DFT results

## tantalum disilicide (TaSi2) (P6222, no. 180), isolated [10-10] nanowire with a diameter of 0.97 nm, made, Ta14Si28 per period, 42 atoms in total
RPBE on rescaled r2SCAN geometries results
remark: partly reconstructed from the ideal cut
density of states at the Fermi level: 0.505 states/(eV atom)